First-principles data

Within Tersoff (force field), orthorhombic tridymite (SiO2) in C222_1 (under biaxial strain of +2.4% in the (001) plane) is found to have an energy relative to the unstrained structure of 7.987 meV per atom and a mean biaxial stress (tension positive) of 3.387 GPa.

trigonal MnCoSeTe in P3m1 (+1.5% [0001] uniaxial strain) was studied in PET-OMat-S (machine-learned potential), where its energy relative to the unstrained structure equals 0.719 meV per atom and its uniaxial stress σ (positive in tension) equals 0.840 GPa.